Formula	Space group	Case	Method	Result
NaScGe₂O₆	C2/c	-	DFT-r2SCAN	lattice thermal conductivity along the most conductive direction at 300 K (BTE, r2SCAN) 3.99 W/mK
CdIn₄P₄S	R3m	-	DFT-r2SCAN	lattice thermal conductivity along the most conductive direction at 300 K (BTE, r2SCAN) 22.66 W/mK; relative increase in r²SCAN κ_lat at T = 300 K on removing phonon-isotope scattering 2.27 %
TiSn4O10	P-1	-	DFT-r2SCAN	lattice thermal conductivity along the most conductive direction at 300 K (BTE, r2SCAN) 21.97 W/mK
half-Heusler LiMgAs	-	-	r²SCAN+rVV10	lattice thermal conductivity along the most conductive direction at 300 K (BTE, r2SCAN) 11.13 W/mK
CuCd2AlTe4	I-42m	temperature: 300, grain: 50	r²SCAN+rVV10	lattice thermal conductivity along the most conductive direction at 300 K (BTE, r2SCAN) 4.62 W/mK; average lattice thermal conductivity κL at 300 K without isotope scattering (Boltzmann transport equation, r2SCAN) 4.36 W/mK; relative weight of four-phonon processes in the scattering of heat-conducting phonons at 300 K (r2SCAN Boltzmann transport) 19.2 %; phonon mean free path at 50% cumulative lattice thermal conductivity at 300 K (BTE, r2SCAN) 97.2 nm; lattice thermal conductivity along the a axis at 300 K from the Boltzmann transport equation with r2SCAN 4.62 W/mK; lattice contribution to the thermal conductivity along b at 300 K (Boltzmann transport, r2SCAN meta-GGA) 4.62 W/mK
MgZn3Se4	I-42m	-	DFT-r2SCAN	lattice thermal conductivity along the most conductive direction at 300 K (BTE, r2SCAN) 12.94 W/mK
CoAs2	P21/c	-	r²SCAN+rVV10	lattice thermal conductivity along the most conductive direction at 300 K (BTE, r2SCAN) 33.26 W/mK
La₂MgGeO₆	P2₁/c	temperature: 300	DFT-r2SCAN	lattice thermal conductivity along the most conductive direction at 300 K (BTE, r2SCAN) 4.09 W/mK; average lattice thermal conductivity κL at 300 K without isotope scattering (Boltzmann transport equation, r2SCAN) 3.62 W/mK; relative weight of four-phonon processes in the scattering of heat-conducting phonons at 300 K (r2SCAN Boltzmann transport) 11.5 %; phonon mean free path at 50% cumulative lattice thermal conductivity at 300 K (BTE, r2SCAN) 16.9 nm; lattice thermal conductivity along the a axis at 300 K from the Boltzmann transport equation with r2SCAN 3.94 W/mK; lattice contribution to the thermal conductivity along b at 300 K (Boltzmann transport, r2SCAN meta-GGA) 4.09 W/mK
ZrSnTe₄	Cmc2₁	-	r²SCAN+rVV10	lattice thermal conductivity along the most conductive direction at 300 K (BTE, r2SCAN) 5.93 W/mK
antifluorite Mg₂Ge	-	-	DFT-r2SCAN	lattice thermal conductivity along the most conductive direction at 300 K (BTE, r2SCAN) 10.14 W/mK; relative increase in r²SCAN κ_lat at T = 300 K on removing phonon-isotope scattering 7.0 %
BaCaMgAs₂	Cmc2₁	-	r²SCAN+rVV10	lattice thermal conductivity along the most conductive direction at 300 K (BTE, r2SCAN) 2.95 W/mK
GaSbO₃	P2₁/c	-	DFT-r2SCAN	lattice thermal conductivity along the most conductive direction at 300 K (BTE, r2SCAN) 5.23 W/mK
orthorhombic ZnSnN₂	Pna2₁	-	r²SCAN+rVV10	lattice thermal conductivity along the most conductive direction at 300 K (BTE, r2SCAN) 48.59 W/mK
Ba₃(AsO₄)₂	R3̄m	-	DFT-r2SCAN	lattice thermal conductivity along the most conductive direction at 300 K (BTE, r2SCAN) 1.71 W/mK
Lu₃TaO₇	C222₁	-	DFT-r2SCAN	lattice thermal conductivity along the most conductive direction at 300 K (BTE, r2SCAN) 2.65 W/mK
monoclinic La₂SiO₅	-	-	DFT-r2SCAN	lattice thermal conductivity along the most conductive direction at 300 K (BTE, r2SCAN) 3.63 W/mK; relative increase in r²SCAN κ_lat at T = 300 K on removing phonon-isotope scattering 0.19 %